DFT results

DFT (PBEsol) predicts that Mg4InGaNb2N8 in Pm (remark: without LO-TO splitting) has a top optical phonon of 803 cm⁻¹.